Computed values

## Mg2ScPd (F-43m, cubic), (110)-oriented surface, 9.4 Å thick
r2SCAN results
surface energy per unit area: 0.97 J/m^2

## CdHg2Zn2Se5 (Imm2, orthorhombic), (010)-oriented surface, 8.3 Å thick
HSE06 results
surface energy per unit area: 0.24 J/m^2

## Na2ThAs2 (P-3m1, trigonal), (10-11)-oriented surface, 10.3 Å thick
MACE-MPA-0 (machine-learned potential) results
surface energy per unit area: 1.06 J/m^2

## Ag3AsSe4 (Pmn21, orthorhombic), (100)-oriented surface, 11.9 Å thick
r2SCAN results
surface energy per unit area: 0.29 J/m^2

## PtNi2Cu3 (P3m1), (11-20) surface, 7.8 Å film
HSE06 results
remark: doubtful: it includes the strain energy of another functional's geometry
surface energy per unit area: 1.58 J/m^2

## TaPd2Cu (P4/mmm, tetragonal), (110)-oriented surface, 10.0 Å thick
EAM (force field) results
surface energy per unit area: 1.60 J/m^2

## DyAgTe2 (P-421m), (001) surface, 4.7 Å film
PBEsol results
surface energy per unit area: 0.31 J/m^2

## CoPt2Ni4 (R3m, rhombohedral), (11-20)-oriented surface, 3.9 Å thick
r²SCAN+rVV10 results
remark: doubtful: it includes the strain energy of another functional's geometry
surface energy per unit area: 2.47 J/m^2

## Co2CuSn4 (R-3m, rhombohedral), (10-11)-oriented surface, 7.0 Å thick
PBEsol results
surface energy per unit area: 1.07 J/m^2

## V2CoNiSi2 (R-3m, rhombohedral), (11-20)-oriented surface, 3.8 Å thick
r2SCAN results
remark: doubtful
surface energy per unit area: 1.90 J/m^2

## LaCuRhGe2 (I-4m2, tetragonal), (100)-oriented surface, 8.4 Å thick
PET-OMAD-S (machine-learned potential) results
surface energy per unit area: 1.10 J/m^2

## Zn2GeTe4 (I-42m, tetragonal), (101)-oriented surface, 21.3 Å thick
HSEsol results
remark: doubtful: it includes the strain energy of another functional's geometry
surface energy per unit area: 0.28 J/m^2